DFT results

Formula & System & Theory & Remark & Defect transition level (0/-2) above E$_{V}$ of In$_{0.5}$Ga$_{0.5}$As [eV] \\
\hline
As dangling bond (back-bonded to two Ga and one In) with added F near the Al$_{2}$O$_{3}$/In$_{0.5}$Ga$_{0.5}$As(110) interface & 1.0 Å deep in In$_{0.5}$Ga$_{0.5}$As from interface 2, the bottom (110) face of In$_{0.5}$Ga$_{0.5}$As in contact with Al$_{2}$O$_{3}$ & TASK & one site in one model; a lower structure may be missing; the passivant also bonds to other atoms; the passivant doesn't stay bonded at the defect; the defect moves or rebonds away from this site; the same calculation in HSE06 missed its lab check & 0.14 \\